Calculated properties

InCl$_3$ (space group Immm), at p = 2 GPa; HSE06+BSE; E$_b$^exc of the direct-exciton ground state 0.678 eV; energy of the first bright exciton 3.162 eV; n$_{BSE}$(589 nm) 2.101
URhIn (space group P-62m), under biaxial strain of +1.5% in the (0001) plane; HSE12; calculated VBM–CBM gap 0.0 eV
MnIrCoAl (space group P4/nmm), +0.8% uniaxial strain along [001]; DFT (r2SCAN); density of states N(E) averaged over approximately E$_F$ ± 0.2 eV 0.590 states/eV per atom; near-E$_F$ spin polarization 24.03 %; largest single-site spin moment (m$_{max}$) 3.551 Bohr magnetons; orbital magnetic moment μ$_L$ of the most magnetic species 0.035 Bohr magnetons; strain energy per atom 0.373 meV atom⁻¹; tension-positive uniaxial stress 1.309 GPa
cubic CaNbO$_3$; r2SCAN+rVV10; density of states N(E) averaged over approximately E$_F$ ± 0.2 eV 0.236 states/eV per atom
Ta$_3$TiMo$_2$Pt$_2$ (space group I4mm); DFT (LDA); density of states N(E) averaged over approximately E$_F$ ± 0.2 eV 0.764 states/eV per atom
ScCu$_2$O$_4$ (space group I4$_1$/a); DFT (PBEsol); formation energy from the elements -1.7 eV per atom
Y2GeCl2 (space group R-3m); r2SCAN+D3(BJ); calculated minimum direct band gap 0.784 eV
Ta$_2$W$_3$TiC$_6$ (space group P4mm); PET-OMat-S (machine-learned potential); C$_{44}$ 133.9 GPa; Poisson's ratio (Voigt–Reuss–Hill average) 0.282; polycrystalline P-wave velocity 6.367 km s⁻¹; isotropic aggregate V$_S$ 3.505 km s⁻¹; Debye temperature (elastic) 527.7 K
Li4YSc3Te8 (space group C2/m); MS1; hole effective mass (harmonic mean over directions) 0.281 m₀
Al2B2P3N (space group P3m1); hybrid DFT (HSE06) (remark: doubtful); calculated VBM–CBM gap 0.3 eV
Hf$_3$ScBi$_2$As$_2$ (space group P3m1); DFT (PBEsol); B$_0$ 103 GPa
LaFe$_4$Al$_8$ (space group I4/mmm), under biaxial strain of -0.75% in the (001) plane; DFT (PBEsol); magnetization M 0.4 μB per atom
In$_3$GaSe$_3$S (space group Cm), under biaxial strain of -2% in the (100) plane; r2SCAN+D3(BJ); effective mass of electrons 0.17 m₀
tetragonal scheelite BiVO4 (space group I41/a); DFT (PBEsol); hole effective mass (harmonic mean over directions) 1.152 m₀
Ag$_2$ZnSiO$_4$ (space group Pc); hybrid DFT (HSE06); calculated VBM–CBM gap 2.2 eV
Ag$_2$PtF$_6$ (space group P-3m1); HSE06@PBE; calculated VBM–CBM gap 3.8 eV